According to HSE06, Se on O's site in monoclinic HfO2 [P21/c] (charge +3, spin 1/2, on the O site with 3 Hf at a mean 2.08 Å, about C1 symmetry, nucleus: O with 4 Hf at 2.15 to 2.32 Å, 2.94 Å from the atom with the most spin) (remark: this charge is never the stable one) has an isotropic ¹⁷O hyperfine coupling a of -3.90 MHz, an axial ¹⁷O hyperfine coupling b (A∥ = a + 2b) of -2.42 MHz, a quadrupole coupling eQVzz/h of ¹⁷O of -0.81 MHz, a field-gradient asymmetry η of 0.44, a net spin on the atom (in its Voronoi cell) of 0.015 electrons and a net s spin on the atom (in its PAW sphere) of 0.001 electrons.